BaCuTe$_2$ (barium copper telluride) (P4/nmm), +1% biaxial strain in the (001) plane
functional: HSE06 hybrid DFT
near-Fermi-level density of states (DOS, window half-width ≈ 0.2 eV): 0.190 states/eV per atom